| Formula | Case | Functional | DOS near E_F (about ±0.2 eV) [states/eV per atom] |
|---|---|---|---|
| Y2ScRh3 | (010) film, about 14 Å thick ({110} on the underlying cubic axes), with Ir for the outermost Rh | PBEsol | 0.551 |